Formula, Space group, Case, Method, Remark, Result
GaInTe4Tl2, "P4/nbm, No. 125", temperature: 300, r2SCAN+rVV10, -, "r2SCAN-BTE phonon thermal conductivity at 300 K, maximised over all directions 0.75 W/(m·K); κ_L (avg., isotopically pure, 300 K, r2SCAN-BTE) 0.42 W/(m·K); Γ_4ph/Γ_total of heat-carrying phonons at 300 K (r2SCAN, BTE) 30.6 %; r2SCAN BTE mean free path Λ_50 at 50% thermal conductivity accumulation at 300 K 3.3 nm; r2SCAN-BTE κ_l ∥ a at 300 K 0.24 W/(m·K); κ_lat,b (300 K, BTE, r2SCAN) 0.24 W/(m·K)"
FeGaO6Rh2, "Pmmn, No. 59", -, r2SCAN+U, -, net spin moment 0.00 μ_B/atom
NbSiTe, "P4/nmm, No. 129", -, r2SCAN+D4, -, crystal density 6.50 g/cm³; energy relative to competing phases 29 meV per atom; electronic DOS g(E_F) 0.43 per eV per atom
lead selenite, "P4_1, No. 76", temperature: 300, Boltzmann equation in r2SCAN, -, average relative linewidth ⟨Γ/ω⟩ at 300 K from the r2SCAN phonon Boltzmann equation 8.98 %
Ca3Rh, "C2/m, No. 12", -, vdW-DF-cx, -, crystal density 2.85 g/cm³; electronic DOS g(E_F) 0.64 per eV per atom
AgInTe4Zn2, "I-4, No. 82", -, HSE06, with a line 82% as strong at 164 cm⁻¹, frequency ω of the mode with the highest IR intensity at the HSE06 level 170 cm⁻¹
DyMnNi4, F-43m, -, r2SCAN, -, compression modulus 149 GPa
Ag2Hg, "Immm, No. 71", -, r2SCAN, -, crystal density 12.31 g/cm³; energy relative to competing phases 29 meV per atom; energy of cohesion 2.04 eV per atom; electronic DOS g(E_F) 0.29 per eV per atom